Computed values

According to the learned potential PET-MAD, at its own relaxed structure and not DFT's, the bismuth selenide BiSe2 (space group P21/m) has a MLIP-relaxed volume of 29.55 Å³ per atom, a formation energy ΔE_f with structures relaxed and evaluated by a machine-learned interatomic potential of -0.254 eV/atom and a MLIP energy above competing phases (MLIP-relaxed structures) of 110 meV atom⁻¹.